Bi₁₀Ca₂O₁₇ (#1), interstitial Na (Naᵢ); the study of a defect (r2SCAN+rVV10, against HSE06's band edges); E_f(defect) at EF = (EV + EC)/2 for the most favorable chemical potentials: 0.42 eV; formation energy of the interstitial with the Fermi level at midgap, referenced to the pure element: -1.19 eV
Ag₂GeHgS₂Te₂ (#5), interstitial Ni (Niᵢ); the study of a defect (r2SCAN+rVV10, against HSE06's band edges); E_f(defect) at EF = (EV + EC)/2 for the most favorable chemical potentials: 1.29 eV; formation energy of the interstitial with the Fermi level at midgap, referenced to the pure element: 0.71 eV
CdCu₂GeTe₄ (#121), interstitial F (Fᵢ); the study of a defect (r2SCAN+rVV10, against HSE06's band edges); E_f(defect) at EF = (EV + EC)/2 for the most favorable chemical potentials: 1.02 eV; formation energy of the interstitial with the Fermi level at midgap, referenced to the pure element: -2.33 eV
Al₂BiP (#122), Cu-for-Al substitution (Cu_Al); the study of a defect (r2SCAN+rVV10, against HSE06's band edges); E_f(defect) at EF = (EV + EC)/2 for the most favorable chemical potentials: 2.11 eV
pyrite-type GeN2 (Pa-3), Pd on Ge's site; the study of a defect (r2SCAN, against HSE06's band edges); E_f(defect) at EF = (EV + EC)/2 for the most favorable chemical potentials: 1.59 eV
MgN₃Ta₂ (#193), interstitial O (Oᵢ); the study of a defect (r2SCAN, against HSE06's band edges); E_f(defect) at EF = (EV + EC)/2 for the most favorable chemical potentials: 4.57 eV; formation energy of the interstitial with the Fermi level at midgap, referenced to the pure element: 0.59 eV
GaHgSbTe (#160), interstitial Li (Liᵢ); the study of a defect (r2SCAN+rVV10, against HSE06's band edges); E_f(defect) at EF = (EV + EC)/2 for the most favorable chemical potentials: 0.45 eV; formation energy of the interstitial with the Fermi level at midgap, referenced to the pure element: -1.17 eV
Ru₂Si₃ (#60), interstitial H (Hᵢ); the study of a defect (r2SCAN, against HSE06's band edges); E_f(defect) at EF = (EV + EC)/2 for the most favorable chemical potentials: 1.18 eV
Sc₂Se₃ (#70), interstitial C (Cᵢ); the study of a defect (r2SCAN, against HSE06's band edges); E_f(defect) at EF = (EV + EC)/2 for the most favorable chemical potentials: 4.57 eV; formation energy of the interstitial with the Fermi level at midgap, referenced to the pure element: 4.57 eV
ordered Ge₀.₂₅Si₀.₇₅ (#115), interstitial Mg (Mgᵢ); the study of a defect (r2SCAN, against HSE06's band edges); E_f(defect) at EF = (EV + EC)/2 for the most favorable chemical potentials: 2.30 eV; formation energy of the interstitial with the Fermi level at midgap, referenced to the pure element: 1.77 eV
As₂SSe₂ (#12), interstitial Na (Naᵢ); the study of a defect (r2SCAN+rVV10, against HSE06's band edges); E_f(defect) at EF = (EV + EC)/2 for the most favorable chemical potentials: 0.42 eV; formation energy of the interstitial with the Fermi level at midgap, referenced to the pure element: -1.84 eV
O₆ScY₃ (#206), Mg-for-Sc substitution (Mg_Sc); the study of a defect (r2SCAN, against HSE06's band edges, with one trapped carrier's self-interaction removed); E_f(defect) at EF = (EV + EC)/2 for the most favorable chemical potentials: 0.40 eV